{"formula": "LiScS₂", "sg": "R3̄m, no. 166", "xc": "r²SCAN", "max. principal κL (300 K, BTE, r2SCAN) [W/mK]": 6.82}
{"formula": "Cu2Ga2TeS3", "sg": "C2", "xc": "r²SCAN", "max. principal κL (300 K, BTE, r2SCAN) [W/mK]": 8.55}
{"formula": "CsTe₂O₆", "sg": "R3̄m, no. 166", "xc": "r²SCAN", "max. principal κL (300 K, BTE, r2SCAN) [W/mK]": 2.60}
{"formula": "Ag2CdSnTe4", "sg": "I-42m", "xc": "r²SCAN", "max. principal κL (300 K, BTE, r2SCAN) [W/mK]": 1.34}
{"formula": "AgBe₂AlTe₄", "sg": "I4̄2m, no. 121", "xc": "r2SCAN+rVV10", "max. principal κL (300 K, BTE, r2SCAN) [W/mK]": 7.20}
{"formula": "Bi₄In₂Se₉", "sg": "P3̄c1, no. 165", "xc": "r2SCAN+rVV10", "max. principal κL (300 K, BTE, r2SCAN) [W/mK]": 0.88}
{"formula": "Al₁₀Si₂O₁₉", "sg": "Pm, no. 6", "xc": "r²SCAN", "max. principal κL (300 K, BTE, r2SCAN) [W/mK]": 35.48}
{"formula": "Au2ThF8", "sg": "P-1", "xc": "r2SCAN+rVV10", "max. principal κL (300 K, BTE, r2SCAN) [W/mK]": 4.31}